Calculated properties

Calculations on tetragonal CuHfP2 (P4/nmm, #129) with MACE-MPA-0 (machine-learned potential) yield a volume of 15.1 Å³/atom.

With SevenNet-l3i5 (machine-learned potential), we obtain for trigonal Rb2LiAlF6 (P-3m1, #164) a volume of 15.7 Å³/atom.

Calculations on tetragonal CaMgSe2 (P4/mmm, #123) with r²SCAN yield a volume of 23.6 Å³/atom.

Calculations on monoclinic Ag2SiS3 (P2_1/c, #14) with GGA-PBEsol yield a volume of 20.5 Å³/atom.